Computed values

compound & symmetry & case & functional & remark & result \\
\hline
Ta2TiO7 & Imma & - & r²SCAN+rVV10 & - & magnetic moment 0.0 μ_B/atom \\
Fe2Au5As3 & Fmmm & - & r²SCAN+rVV10 & - & magnetic moment 0.0 μ_B/atom \\
Os4ThB4 & P42/n & - & r²SCAN & - & bulk modulus 288 GPa \\
Ni9ZrHf2 & R-3m & (0001) surface plane, no spin & r²SCAN & - & work function Φ 4.6 eV \\
needle-like HfSrSe3 & - & - & r²SCAN+rVV10 & - & shear modulus 37 GPa; Young modulus 93 GPa \\
Ba3Mn4Cd2As4 & I4/mmm & - & r²SCAN & - & cell volume per atom 26 Å3/atom \\
Fe2CuO2F4 & P42/mnm & (0 0 1) surface plane & r²SCAN+rVV10 & - & surface energy per unit area 1.0 J m-2 \\
Ag2Zn2SiO5 & Cmcm & - & r²SCAN & - & cell volume per atom 15 Å3/atom \\
Ta2CoO7 & I-4m2 & - & r²SCAN & - & theoretical electronic band gap 0.0 eV \\
fluorite-type Sn2Pt & - & - & r²SCAN & - & magnetic moment 0.0 μ_B/atom \\
Sb2B3N3Te3 & P321 & - & r²SCAN & - & shear modulus 26 GPa; Young modulus 65 GPa \\
rock-salt RbF & - & (1 0 0) surface plane & r²SCAN & - & surface energy per unit area 0.2 J m-2 \\
CrCoF7 & I4/m & - & r²SCAN+U+rVV10 & - & magnetic moment 0.0 μ_B/atom \\
Au3YS3 & Pbcm & - & r²SCAN+rVV10 & - & crystal density 7.72 g/cm^3; ΔE vs. competing phases 48 meV per atom; cohesive energy 4.43 eV atom⁻¹ \\
Cu2TbAg6K5F32 & P2 & - & G0W0@r²SCAN & 4f levels left out & minimum direct G0W0 band gap (r2SCAN starting point) 5.66 eV; difference between the direct and fundamental band gaps (G0W0 from r2SCAN) 0.02 eV \\
K2FrAs & Fm-3m & - & r²SCAN & - & shear modulus 8 GPa; Young modulus 21 GPa \\